First-principles data

Experiment gives CdTe (F-43m) a zone-centre LO phonon of 173 cm⁻¹ (zinc-blende, 80 K, Raman scattering). When zinc-blende CdTe (#216) is calculated with r²SCAN+rVV10, the highest zone-center phonon frequency with LO-TO splitting is 166 cm-1 and the LO phonon frequency at Γ is 166 cm-1.
We ran r²SCANh on brucite Mg(OH)₂ and found that its highest zone-center phonon frequency with LO-TO splitting is 3908 cm-1.
When ZrS₃ (#11) is calculated with revPBE, the highest zone-center phonon frequency with LO-TO splitting is 525 cm-1.
We ran PBE0 on tetragonal BiOI (#129) and found that its highest zone-center phonon frequency with LO-TO splitting is 511 cm-1.
When KV₄O₁₀ (#63) is calculated with r²SCAN+D3 (remark: the same as without the splitting, since it is a metal in r²SCAN+D3), the highest zone-center phonon frequency with LO-TO splitting is 1083 cm-1.
As measured, PbSe (Fm-3m) has a zone-centre LO phonon of 133 cm⁻¹ (NaCl type, 300 K). We ran HSE06+D3 on clausthalite (PbSe) and found that its highest zone-center phonon frequency with LO-TO splitting is 155 cm-1 and its LO phonon frequency at Γ is 155 cm-1.
When K₃GdF₆ (#14) is calculated with revPBE, the highest zone-center phonon frequency with LO-TO splitting is 421 cm-1.
When RbBr (Fm-3m) is measured, the zone-centre LO phonon is 129 cm⁻¹ (at 77 or 295 K). We ran PBE0 on rock-salt RbBr (Fm-3m) and found that its highest zone-center phonon frequency with LO-TO splitting is 120 cm-1 and its LO phonon frequency at Γ is 120 cm-1.
When K₂CrO₄ (#62) is calculated with DFT-r2SCAN, the highest zone-center phonon frequency with LO-TO splitting is 992 cm-1.
We ran r²SCAN+D3 on scheelite SrWO₄ and found that its highest zone-center phonon frequency with LO-TO splitting is 936 cm-1.
When alpha-Li₂IrO₃ (#12) is calculated with DFT (LDA) (remark: the same as without the splitting, since it is a metal in LDA), the highest zone-center phonon frequency with LO-TO splitting is 636 cm-1.
When stannite-type Cu₂ZnSnSe₄ is calculated with optB88-vdW (remark: the same as without the splitting, since it is a metal in optB88-vdW), the highest zone-center phonon frequency with LO-TO splitting is 213 cm-1.
When MgAl₂O₄ spinel (#227) is calculated with revPBE, the highest zone-center phonon frequency with LO-TO splitting is 803 cm-1.
When URu₂Si₂ (#139) is calculated with vdW-DF2 (remark: the same as without the splitting, since it is a metal in vdW-DF2), the highest zone-center phonon frequency with LO-TO splitting is 364 cm-1.
In the lab, CaS (Fm-3m) shows a zone-centre LO phonon of 342 cm⁻¹. When rock-salt CaS (Fm-3m) is calculated with revPBE+D3, the highest zone-center phonon frequency with LO-TO splitting is 357 cm-1 and the LO phonon frequency at Γ is 357 cm-1.
When Ba₂YCu₃O₇ (#47) is calculated with revTPSS (remark: the same as without the splitting, since it is a metal in revTPSS), the highest zone-center phonon frequency with LO-TO splitting is 580 cm-1.